Computed values

PET-OMAD-S (machine-learned potential) gives CdZn5S5Se (P2) a volume of 20.6 Å³ per atom.
r²SCAN gives GaCrV5Ta (Pmm2) a volume of 13.8 Å³ per atom.